With HSE, we obtain for Mo at the Al position (MoAl) in sapphire (Al₂O₃) (charge -1, spin 1, about C3 symmetry, nucleus: O with 3 Al at 1.80 to 1.93 Å and 1 Mo at 2.10 Å, 2.1 Å from the atom with the most spin, mean of 3 alike) a principal ¹⁷O hyperfine value (smallest in size) of -0.43 MHz, a principal ¹⁷O hyperfine value (middle in size) of -2.77 MHz, a principal ¹⁷O hyperfine value (largest in size) of 3.48 MHz and a core-polarization part of the isotropic ¹⁷O hyperfine coupling of 1.49 MHz.